* Rh, (111)-oriented film, around 9 angstroms thick, outermost rhodium swapped out for cobalt: PBE (remark: doubtful) density of states within about 0.2 eV of the Fermi level 1.505 states/eV per atom
* MnSb, (10-10) film, about 10 Å thick: PBEsol density of states within about 0.2 eV of the Fermi level 0.680 states/eV per atom, spin polarisation near the Fermi level 2.62 %, largest spin moment on one atom 3.076 μB
* MnOF in Pnma, freestanding sheet, layer number N = 1: rev-vdW-DF2 density of states within about 0.2 eV of the Fermi level 0.242 states/eV per atom, spin polarisation near the Fermi level 100 %, largest spin moment on one atom 3.697 μB
* AuCu2Al in Pmmm: vdW-DF2 (remark: doubtful: it relaxed to a cell whose proportions differ from the given one's by over 8%) density of states within about 0.2 eV of the Fermi level 0.318 states/eV per atom, mean Fermi velocity 9.656 10⁵ m/s, shear modulus (Hill average) 20.81 GPa, Young's modulus (Hill average) 58.32 GPa, Poisson's ratio (Hill average) 0.401, longitudinal speed of sound in a polycrystal 3.674 km/s
* NbMo5, (100)-oriented film, ≈8-Å-thick layer, film plane {111} in the underlying cubic frame, outermost Mo exchanged for Re: LDA (remark: doubtful: the average over energy may be far from the value at the Fermi level itself, and can even change the other way) density of states within about 0.2 eV of the Fermi level 0.821 states/eV per atom
* Mn (110) in Fm-3m, 5.0 Å thick film: WC (remark: doubtful) density of states within about 0.2 eV of the Fermi level 2.037 states/eV per atom
* InBi in P4/nmm, (001) surface, 19.5 Å film: PBE (remark: doubtful) density of states within about 0.2 eV of the Fermi level 0.288 states/eV per atom
* ordered Sn0.5Ge0.5 (100) in Fmmm, 5.5 Å thick film: PBE (remark: doubtful) density of states within about 0.2 eV of the Fermi level 0.446 states/eV per atom
* Au3In in Pmmn, (001) surface, 10.3 Å film: PBE density of states within about 0.2 eV of the Fermi level 0.340 states/eV per atom
* ZrMoSe2Te2 in Pm, sheet, 2 layers: LDA density of states within about 0.2 eV of the Fermi level 0.553 states/eV per atom
* CoCuSn2 (11-20) in P-3m1, 4.0 Å thick film: PBEsol density of states within about 0.2 eV of the Fermi level 0.885 states/eV per atom, spin polarisation near the Fermi level -46.86 %, largest spin moment on one atom 0.521 μB
* MnFe3 (010) in C2/m, 6.0 Å thick film: LDA (remark: doubtful) density of states within about 0.2 eV of the Fermi level 1.756 states/eV per atom
* L10 PtZn: PBE density of states within about 0.2 eV of the Fermi level 0.226 states/eV per atom, mean Fermi velocity 11.34 10⁵ m/s
* BaMg2Tl in Fm-3m: PBEsol (remark: doubtful) density of states within about 0.2 eV of the Fermi level 0.379 states/eV per atom
* Ti2Mo3 (100) in C2/m, 12.7 Å thick film: LDA density of states within about 0.2 eV of the Fermi level 1.172 states/eV per atom
* ordered Ta0.5Nb0.5N (11-20) in P-6m2, 5.9 Å thick film: PBEsol density of states within about 0.2 eV of the Fermi level 0.615 states/eV per atom